Calculated properties

Compound & Space group & Theory & Remark & Result \\
\hline
Co3Al & P-6m2 & EAM (force field) & - & V/N 11 Å³/atom \\
BaSrZr2O6 & Imm2 & DFT-PBE & without LO-TO splitting & top zone-centre optical mode 761 cm-1 \\